Calculated properties

r²SCAN run on α-Al2O3 (space group R-3c), interstitial Co, in its lowest form at each charge (remark: not checked against measurements) finished: (+2/+1) CTL above the VBM = 2.59 eV, pressure coefficient of the (+2/+1) charge transition level with respect to the valence band edge = -12 meV/GPa, pressure coefficient of E_C − ε(+2/+1) = 62 meV/GPa
HSE06 on r²SCAN geometries run on InGaZnO4 (amorphous, low density, 5.53 g/cm³), interstitial H (charge 0; as H on metal; nearest metals In at 2.1 Å, In at 2.7 Å, In at 2.8 Å, Zn at 3.0 Å and In at 3.4 Å) (remark: not checked against measurements; a learned potential made the glass; this form is never the stable one in HSE06) finished: rms width of the whole ESR spectrum from In, Ga and H hyperfine coupling = 32.8 mT, overall ESR hyperfine broadening from In, Ga and H nuclei (standard deviation σ, single dominant nucleus excluded) = 20.7 mT, fractional spin participation ratio in a supercell of approximately 170 atoms = 0.016